triclinic PbSnCd2Ge2P2As2 (#1) | DFT-LDA | formation energy from the elements: 0.03 eV atom⁻¹
Mg3PdZn2 (P4/mmm) | DFT-LDA (remark: doubtful: it includes the strain energy of another functional's geometry) | formation energy from the elements: -0.31 eV atom⁻¹
hexagonal Cr3Ta4 (#191) | RPA@r2SCAN | formation energy from the elements: -0.06 eV atom⁻¹
tetragonal Al3Co2Cu (#123) | DFT (PBEsol) | formation energy from the elements: -0.49 eV atom⁻¹
tetragonal AuRb5I4 (#139) | DFT-LDA | formation energy from the elements: -1.41 eV atom⁻¹
orthorhombic Zn3Te2O (#36) | DFT-LDA (remark: doubtful: it includes the strain energy of another functional's geometry) | formation energy from the elements: -0.71 eV atom⁻¹
rhombohedral Al4Pt (#166) | HSE06 hybrid DFT | formation energy from the elements: -0.39 eV atom⁻¹
orthorhombic HgPb2STe2 (#44) | DFT (PBEsol) | formation energy from the elements: -0.25 eV atom⁻¹
orthorhombic AlZnMn4 (#65) | DFT (PBEsol) | formation energy from the elements: -0.14 eV atom⁻¹
Lu6WS12 (R-3) | MS1 (remark: doubtful: it includes the strain energy of another functional's geometry) | formation energy from the elements: -1.63 eV atom⁻¹
Sc3In2GaN6 (P3m1) | r2SCAN+D3(BJ) | formation energy from the elements: -1.10 eV atom⁻¹
Li2SnGeBr6 (R3) | WC (remark: doubtful: it includes the strain energy of another functional's geometry) | formation energy from the elements: -1.12 eV atom⁻¹